1. tetragonal W5Ti4 (space group I4/mmm), uniaxially strained by +1.2% along [100]: PET-MAD-S 1.6 (machine-learned potential) strain energy per atom 0.535 meV atom⁻¹, uniaxial tensile stress (negative in compression) 0.948 GPa